Computed values

SrCd2Al2 in I4/mmm; r²SCAN+rVV10; volume per atom 24 A^3/atom
LiCaVO₄ in Cmcm, no. 63; DFT-r2SCAN; volume per atom 13 A^3/atom